Computed values

formula, space group, system, functional, remark, result
Hf on Si's site near the interface of Hf0.5Zr0.5O2/SiO2 on Si(001), -, "1.5 Å into the amorphous SiO2 from interface 2, the first interface of SiO2 with Hf0.5Zr0.5O2, at a site bonded to 4 O", r2SCAN meta-GGA, one site in one model; shallow levels aren't counted, stable charge across the gap of Si 0.00 e
pristine CuO(111) surface, -, "reaction Cu* + H(Me2amd)(g) → Cu(Me2amd)* + H* (on O) (Me2amd = N,N'-dimethylacetamidinate) at a top Cu atom (originally bonded to 3 O), surface unit cell of 1.39 nm²", HSE06-D3(BJ)//r2SCAN+rVV10, not checked against measurements; r2SCAN+rVV10 distorts this crystal's cell, reaction energy of the ligand's uptake -2.37 eV
diamond cubic Si, Fd-3m, "Pt on Si's site next to interstitial F, in its lowest form at each charge", DD-r2SCAN, -, "relaxation volume (charge -1, Fermi level at the valence band top) 6.0 Å³; relaxation volume (charge -1, Fermi level at the conduction band bottom) 8.7 Å³; slope of the formation energy with tensile biaxial strain in the (001) plane (charge -1, Fermi level at the valence band top, minimum over orientations) -115 meV/%; slope of the formation energy with tensile biaxial strain in the (001) plane (charge -1, Fermi level at the valence band top, maximum over orientations) 90 meV/%; slope of the formation energy with tensile strain under uniaxial stress along [110] (charge -1, Fermi level at the valence band top, minimum over orientations) -113 meV/%; slope of the formation energy with tensile strain under uniaxial stress along [110] (charge -1, Fermi level at the valence band top, maximum over orientations) 109 meV/%"
RhAl, Pm-3m, Re on Al's site, RPBE on r2SCAN geometries, not checked against measurements, solution energy (against bulk Re and bulk Al) 4.06 eV
hydrogenated amorphous silicon carbonitride (SiCN:H) with 21% H (modelled as Si46N32C26H28), -, "reaction Si-H + H2 → Si-H + H2 of one molecule with one Si-H bond, at one 1.49 Å bond picked for a low transition state, with the attacked Si bonded to 1 H, 1 N and 2 C, and the leaving H to 1 Si", r2SCAN on r2SCAN+rVV10 geometries, "the same calculation in r2SCAN+rVV10 missed its lab check on reaction energies; the glass is a bond-switching model; this glass's gap and easiest reactions may be those of defects; an exchange, so it measures only a rearrangement of the glass", "reaction energy (from the free gas and the empty glass, with the by-product removed to the gas, negative if favourable) 0.00 eV"
inward transport of atomic chlorine at the Al3Ti (110) facet terminated by aluminum, -, "1.4 Cl atoms/nm², from the most stable surface site to the most stable site 2.15–5 Å below the surface", RPBE on rescaled rev-vdW-DF2 geometries, not checked against measurements; the saddle leads to a state with a displaced host atom, overall barrier (without zero-point energy) 5.80 eV
molybdenum monophosphide, "P-6m2, #187", "Cd diffusing by the vacancy mechanism, occupying the P lattice site, associated with a missing P atom", r2SCAN meta-GGA, -, Bader charge of Cd (at the transition state) -0.14 e; magnetic moment of Cd (at the transition state) 0 μB; relaxation volume (at the transition state) 5.5 Å³; shortest Cd-Mo distance (at the transition state) 2.61 Å; shortest Cd-P distance (at the transition state) 3.14 Å
reaction Co(EtCp)2* → Co(cyclo[C(CHCH3)CHCHCHCH])(EtCp)* + H* on Co/Si-terminated CoSi2(110), -, -, RPBE//rev-vdW-DF2, the top lies below the separated reactants or products, activation barrier from the adsorbed reactant 1.11 eV; energy of the transition state relative to the gas-phase reactant 0.65 eV
HCO on Ru(0001) in the presence of preadsorbed Cp (1.3 × 10¹⁴ cm⁻²), -, 1.59 nm² surface supercell, r2SCAN+rVV10//rev-vdW-DF2, the same calculation in rev-vdW-DF2 missed its lab check on clean surfaces; an adsorbed state may be short-lived; the clean surface's cell may differ in width, change in adsorption energy from the clean surface (positive if weaker) 0.01 eV
ferroelectric lithium metatantalate, "R3c, #161", Pb substituting for Li, r2SCAN meta-GGA, -, Bader charge of the Pb atom (defect charge +3) 2.18 e; Bader charge of the Pb atom (defect charge +1) 1.41 e
tungsten silicide, "I4/mmm, #139", "Rh substituting for W, chemical potentials bounded by the elemental phases or spontaneous vacancy formation, competing compounds not considered", optB86b-vdW on r2SCAN geometries, not checked against measurements; may not be converged with the cell's size, "solution energy (W-rich, Rh from bulk Rh) 0.80 eV; solution energy (Si-rich, Rh from bulk Rh) -0.12 eV"
bare Cu(111) slab, -, "surface Cu atom (bonded to 9 Cu, and to B of the adsorbate; level with the adsorbate-free surface's top heavy atom; one of 2 alike) beside the adsorbed product of the step BH3 → BH2* + H*, adsorption density 1.14 nm⁻²", RPBE ΔSCF on r2SCAN+rVV10 geometries, "its lab check passed, but had no case like this; the product may have lower forms", "core-level Cu 2p3/2 binding energy (from the Fermi level, calibrated to one measured line) 932.83 eV; core-level Cu 2p3/2 binding-energy shift (relative to the substrate's own line) 0.02 eV"